DFT results

Task: estimate the PBEsol result for Y$_5$Sb$_3$ [P6$_3$/mcm] (+2% [1$\bar{1}$00] uniaxial strain).
Answer: N(E) within ~0.4 eV of E$_F$ 0.770 states/eV per atom, energy relative to the unstrained structure 3.595 meV per atom and longitudinal stress in uniaxial tension (+) or compression (−) 2.135 GPa

Task: estimate the PBE result for 4Hb-TaSe$_2$ [P6$_3$/mmc] ((0001) plane strained biaxially by -3.6%, remaining dimensions unchanged).
Answer: N(E) within ~0.4 eV of E$_F$ 0.486 states/eV per atom

Q: What does LDA give for Ru$_5$Rh [Pmm2]?
A: The N(E) within ~0.4 eV of E$_F$ is 0.912 states/eV per atom.

Q: What does PBE+rVV10L give for TaNbSSe$_3$ [P3m1] (remark: doubtful)?
A: The N(E) within ~0.4 eV of E$_F$ is 0.675 states/eV per atom.

Q: What does WC give for MnFe$_2$Ni$_9$ [P$\bar{3}$m1] (biaxial ε$_∥$ = -1.5%, (0001) plane)?
A: The N(E) within ~0.4 eV of E$_F$ is 0.838 states/eV per atom, the spin polarization around the Fermi energy is -29.73 % and the maximum site-projected spin moment is 3.036 μ_B.

Task: estimate the PBE result for ZrNb$_4$VN$_6$ [P3m1] (under an applied pressure of 12 GPa).
Answer: N(E) within ~0.4 eV of E$_F$ 0.507 states/eV per atom

Q: What does LDA give for In$_2$B$_4$As$_3$P$_3$ [Amm2]?
A: The N(E) within ~0.4 eV of E$_F$ is 0.319 states/eV per atom.

Task: estimate the r2SCAN result for ordered Hf$_{0.375}$Ti$_{0.625}$N [P4mm].
Answer: N(E) within ~0.4 eV of E$_F$ 0.399 states/eV per atom

Q: What does PBEsol give for HfVO$_4$ [P2$_1$/c] (remark: doubtful)?
A: The N(E) within ~0.4 eV of E$_F$ is 0.420 states/eV per atom and the spin polarization around the Fermi energy is 95.67 %.

Task: estimate the PBE result for Ti2TaWCo8 [R3m] (+2% biaxial strain in the (0001) plane, other dimensions held).
Answer: N(E) within ~0.4 eV of E$_F$ 1.587 states/eV per atom, spin polarization around the Fermi energy -14.20 %, maximum site-projected spin moment 0.735 μ_B and half-trace of the in-plane stress tensor (compression negative) 9.459 GPa

Task: estimate the PBE+D3(BJ) result for Re4Se5Te3 [P3m1] (in the unit cell of W4Se5Te3).
Answer: N(E) within ~0.4 eV of E$_F$ 0.820 states/eV per atom and spin polarization around the Fermi energy 8.68 %

Q: What does r2SCAN give for Ta$_3$AlC$_2$ [P6$_3$/mmc] (-0.75% [0001] uniaxial strain)?
A: The N(E) within ~0.4 eV of E$_F$ is 0.178 states/eV per atom, the energy relative to the unstrained structure is 0.858 meV per atom and the longitudinal stress in uniaxial tension (+) or compression (−) is -2.669 GPa.

Q: What does r2SCAN give for ZrTa2C3 [C2/m] (Immm order)?
A: The N(E) within ~0.4 eV of E$_F$ is 0.274 states/eV per atom.

Task: estimate the PBE result for WMoAl10 [P312] (at 4 GPa).
Answer: N(E) within ~0.4 eV of E$_F$ 0.186 states/eV per atom

Task: estimate the LDA result for Mg$_2$HgZnO$_4$ [I4mm].
Answer: N(E) within ~0.4 eV of E$_F$ 0.070 states/eV per atom

Q: What does PBE give for Y2Fe17C3 [R-3m]?
A: The N(E) within ~0.4 eV of E$_F$ is 0.833 states/eV per atom, the spin polarization around the Fermi energy is -13.03 % and the maximum site-projected spin moment is 2.624 μ_B.